Simulation summary

According to PBEsol, magnesium germanium nitride (MgGeN2) (space group R-3m, rhombohedral) has an elastic Debye temperature of 820.0 K.